DFT results

| compound | symmetry | system | method | remark | result |
|---|---|---|---|---|---|
| KNa2PuI6 | R3 | - | r2SCAN+rVV10 | - | m(Pu) 4.93 Bohr magnetons |
| HfTa2Ru | Immm | - | r2SCAN meta-GGA | - | interband contribution to ε2 at 3 eV 22; interband contribution to ε2 at 5 eV 12 |
| TiAlGe | P4/nmm | - | r2SCAN meta-GGA | - | ΔHf -0.4 eV/atom |
| MoNiAs | Pnma | - | r2SCAN meta-GGA | - | plasma frequency 2.54 eV; √⟨v_F²⟩ 2.59 ×10⁵ m/s; ρ0 × λ 21.4 ×10⁻¹⁶ Ω m²; smallest principal plasma frequency 2.45 eV; maximum plasma frequency 2.63 eV; resistivity × MFP along the best axis 19.9 ×10⁻¹⁶ Ω m² |
| Cs2NaCeF6 | Fm-3m | - | r2SCAN+U shifted to the HSE06 gap | - | zero-frequency electronic refractive index 1.49; ε_inf 2.22; n(589 nm) 1.50; Abbe number Vd 87; optical absorption edge at 1 μm⁻¹ (direct transitions only) 5.98 eV; calculated excess of the optical onset over the energy gap 1.49 eV |
| WMo4Al | C2/m | - | r2SCAN meta-GGA | metallic, and in good metals electrons carry most of the heat | B/G 2.08; longitudinal sound velocity 6.13 km/s; shear sound velocity 3.32 km/s; mean sound speed 3.70 km/s; Debye temperature θD 442 K; minimum lattice thermal conductivity κ_min 1.1 W m⁻¹ K⁻¹ |
| Ti2AlSn | P4/mmm | 119Sn Mössbauer parameters | r2SCAN meta-GGA | - | isomer shift (IS) at the Sn site relative to CaSnO3 or SnO2 1.50 mm/s; Sn quadrupole splitting 1.11 mm/s; electric field gradient (EFG) Vzz at tin nuclei -13.4 ×10²¹ V/m²; EFG asymmetry (Sn) 0.00 |
| C12H34Cl2N4O2P2Pt | P-1 | - | HSE06 hybrid DFT | - | calculated Eg^dir 5.51 eV; calculated Eg (with SOC) 5.38 eV; calculated direct band gap with SOC 5.41 eV |
| LuCuIn | P-62m | - | r2SCAN meta-GGA | - | average Bader charge of Lu 1.56 e; average Bader charge of Cu -1.08 e; average Bader charge of In -0.48 e |
| Hf5ZrFe6 | Cmmm | - | r2SCAN meta-GGA | - | plasma frequency 3.75 eV; √⟨v_F²⟩ 5.11 ×10⁵ m/s; ρ0 × λ 18.5 ×10⁻¹⁶ Ω m²; smallest principal plasma frequency 3.11 eV; maximum plasma frequency 4.07 eV; resistivity × MFP along the best axis 15.4 ×10⁻¹⁶ Ω m² |
| Sr2Ag4InGe3 | P-4m2 | - | r2SCAN meta-GGA | - | number of 4s electrons per germanium atom in filled states 1.6; occupied Ge 4s band centre relative to EF -8.35 eV; number of 4p electrons per germanium atom in filled states 3.4; occupied Ge 4p band centre relative to EF -2.41 eV |
| CaTaAsO6 | P-31c | - | r2SCAN meta-GGA | - | band gap pressure coefficient 16.4 meV/GPa; calculated slope of Eg versus the natural logarithm of volume -1.73 eV; calculated direct-gap volume deformation potential aV -1.52 eV; hydrostatic bulk modulus 105 GPa |